Computed values

Within OFR2, trigonal Ba2SrCaTa2O9 (space group P-3m1, #164) (remark: doubtful: the cell and its end members may not have kept one structure) is found to have an excess enthalpy over a mechanical mixture of P-3m1 Ba3CaTa2O9 and P-3m1 Sr3CaTa2O9 of -4.096 meV atom⁻¹.